Simulation summary

Within r2SCAN, tantalum(V) oxide (001) (I4$_1$/amd) (on: cation) is found to have a NH$_3$ adsorption energy (ΔE$_{ads}$) at a cationic metal or metalloid center of -1.17 eV.